## AlO(OH) in Pmn21
r2SCAN+rVV10 results
dimensionless Fröhlich parameter α (electrons): 1.57
electron Fröhlich polaron binding energy E$_{pol}$: 186.8 meV
static dielectric constant used in the polaron calculation: 9.2
average LO phonon energy: 116 meV